Computed values

1. monoclinic Fe3Pt6Ni2Ag intermetallic (C2/m, monoclinic), biaxially strained by -2.4% in the (010) plane: DFT (PBE) longest distance from Ni to its first shell of neighbours 2.835 Å, strain normal to the (010) plane 2.367 %